When Au(111) on top of SrO-terminated SrTiO3(001) is calculated with r²SCAN+rVV10 (remark: this method failed a lab check: a work of adhesion's change between two substrates), the separation work is 0.770 J m-2, the work of adhesion (limited to the metal's work of cohesion) is 0.772 J m-2 and the Young–Dupré contact angle is 112 °.